Q: What does optB88-vdW give for Ta2O5 (Pmmn)?
A: The energy relative to the I4/mmm structure is -192.0 meV/atom.

Q: What does PBE give for Pb2SiGe3 (P3m1) (+3% biaxial strain in the (0001) plane)?
A: The density of states within about 0.2 eV of the Fermi level is 0.184 states/eV per atom and the mean in-plane stress, positive in tension is 2.137 GPa.